Calculated properties

r2SCAN on HSE06 geometries predicts that an O monovacancy paired with F on the O site (VO–FO) in monoclinic hafnium oxide [P2₁/c] (charge -2, spin 1/2, on the O site with 4 Hf at a mean 2.20 Å and the O site with 3 Hf at a mean 2.08 Å, about C1 symmetry, nucleus: O with 4 Hf at 2.10 to 2.26 Å, 2.2 Å from the atom with the most spin) has an e²qQ/h for ¹⁷O of -0.94 MHz and a net spin within the atom's Voronoi cell of 0.046 electrons.

r2SCAN on HSE06 geometries predicts that Y on the Si site (YSi) in alpha-quartz silica [P3₂21] (charge +1, spin 1, about C1 symmetry, nucleus: O with 1 Si at 1.66 Å, with the most spin) (remark: a lower, rearranged state exists) has an e²qQ/h for ¹⁷O of -14.4 MHz and a net spin within the atom's Voronoi cell of 0.932 electrons.

r2SCAN on HSE06 geometries predicts that a H interstitial defect paired with Ge on the Al site (Hᵢ–Ge_Al) in alpha-alumina [R3̄c] (charge +1, spin 1/2, about C1 symmetry, nucleus: O with 1 H at 0.99 Å and 3 Al at 1.90 to 2.08 Å, 2.45 Å from the atom with the most spin) (remark: this charge is never the stable one) has an e²qQ/h for ¹⁷O of -4.96 MHz and a net spin within the atom's Voronoi cell of 0.044 electrons.